{"compound": "TiN(001)/a-Ta2O5/TiN(001) stack with 5.2 extra O atoms per nm²", "system": "mean line of the regular Ta atoms 3 to 5.5 Å from the metal in the amorphous Ta2O5 in a stack", "method": "r2SCAN ΔSCF", "remark": "one small model of the interface; the oxide's binding energies are probably too high", "difference of the Ta 4f binding energy from that of gaseous TaF5 (the solid's counted from the Fermi level, and the gas's from the vacuum level) [eV]": -9.98}
{"compound": "cyclo[CH(SiCl3)CHCHCHCH]/NiSi2(111) adsorption system (Si-terminated surface)", "method": "optB88-vdW//rev-vdW-DF2", "remark": "the same calculation in rev-vdW-DF2 missed its lab check on binding energies", "harmonic free energy of adsorption at 10 Pa (200 °C) [eV]": -0.07, "harmonic free energy of adsorption at 10 Pa (300 °C) [eV]": 0.24, "harmonic free energy of adsorption at 10 Pa (400 °C) [eV]": 0.54}
{"compound": "CO on an isolated h-BN monolayer (no support)", "system": "molecular adsorbate, areal density 0.74 nm⁻²", "method": "RPBE-D3//r2SCAN+rVV10", "remark": "not checked against measurements", "adsorption energy (negative if bound) [eV]": -0.12}
{"compound": "a Ge dangling bond (backed by two Ge and one O) near the interface of Al2O3 on Ge(001)", "system": "0.3 Å into the Ge from interface 2, the lower (001) face of Ge against Al2O3, total charge 0, reaction: Ge• + H2O → Ge-OH + H", "method": "r2SCAN+rVV10", "remark": "one path at one site in one model; the bonds that change differ from those named; the released atom ends up bonded, not free; not checked against measurements", "energy of the final state relative to the neutral dangling bond alone and H2O in the gas [eV]": -0.34}
{"compound": "gaseous BMe2(OAc)", "system": "name: (acetato)dimethylborane", "method": "ωB97X-D3(BJ)", "Hirshfeld charge on the B atom [e]": 0.17, "Hirshfeld charge on each methyl ligand [e]": -0.09, "Hirshfeld charge on the acetato ligand [e]": 0.01}
{"compound": "H/Si(100)-(2×1) at one H per dimer atom", "system": "reaction Si-H* + TiBr4 → Si-Br* + TiHBr3, cell footprint 1.18 nm², gas pressure set to 10 Pa", "method": "transition-state theory on optB88-vdW//r2SCAN+rVV10", "remark": "r2SCAN+rVV10 missed its lab check on sticking probabilities", "Arrhenius activation energy of the reaction from the adsorbed state (250 °C) [eV]": 1.04, "log10 of the rate constant of the reaction from the adsorbed state in s⁻¹ (250 °C)": 2.1, "log10 of the reverse rate constant in s⁻¹ (250 °C)": 11.1, "log10 of the reaction probability per collision (250 °C)": -10.6}
{"compound": "w-AlN:La with La at 4.17% of cation sites", "system": "0 GPa, one Al46La2N48 quasirandom supercell, lowest of the unconstrained ferroelectric switching paths found, 48 formula units", "method": "HSE06 on r2SCAN+rVV10 geometries", "calculated band gap (at the transition state) [eV]": 4.56}
{"compound": "bare a-InGaZnO4 surface", "system": "surface Zn atom (bonded to 3 O, and to Cl of the adsorbate; 1.7 Å below the adsorbate-free surface's top heavy atom) beside intact adsorbed Si2Cl6, adsorption density 0.86 nm⁻²", "method": "r2SCAN+rVV10", "remark": "one small patch, and a learned potential made the glass; at best metastable, as a reacted form is lower", "shortest bond length Zn-O [Å]": 1.90, "longest bond length Zn-O [Å]": 2.02, "bond length Zn-Cl (to the adsorbate) [Å]": 2.41}
{"compound": "w-GaN:Sc with Sc at 16.7% of cation sites", "system": "single-domain (0001) epitaxial film, +3% biaxial strain, alloy modeled by one Ga40Sc8N48 SQS", "method": "LDA", "remark": "not checked against measurements", "elastic constant C11 [GPa]": 282, "elastic constant C12 [GPa]": 109, "elastic constant C13 [GPa]": 106, "elastic constant C33 [GPa]": 248, "elastic constant C44 [GPa]": 92}
{"compound": "4H-silicon carbide", "system": "point defect Na_Si, 4H polytype, quasicubic silicon site, -3 charge state, defect density 1 × 10²⁰ cm⁻³, without phonon-electron scattering, orientational average", "method": "HSE06 (partly with r2SCAN force constants) + T-matrix and Boltzmann transport", "remark": "the same calculation in r2SCAN missed its lab check on dopants that give free carriers; the defect's scattering is probably a little low; from a small supercell, whose images affect the defect strongly", "lattice thermal conductivity at 300 K (with only the defect's force-constant change) [W/(m K)]": 225}
{"compound": "W2N", "space_group": "R-3m", "method": "r2SCAN+rVV10//rev-vdW-DF2", "remark": "not checked against measurements", "harmonic free energy of formation at 200 °C (from solid W and N2 gas at 1 bar) [eV/atom]": -0.123, "harmonic free energy of formation at 300 °C (from solid W and N2 gas at 1 bar) [eV/atom]": -0.094, "harmonic free energy of formation at 400 °C (from solid W and N2 gas at 1 bar) [eV/atom]": -0.066}
{"compound": "bis(N,N'-diisopropylacetamidinato)magnesium adsorbed on α-cristobalite SiO2(101) with 4.9 single silanols per nm²", "system": "coverage 0.61 per nm², reacted: MgC16H36N4 (with H2 from the surface, on O), 2 Mg-N bonds opened", "method": "r2SCAN+rVV10", "remark": "this method missed its lab check; other products may be lower", "reactive adsorption energy from the gas (negative if exothermic) [eV]": -3.60}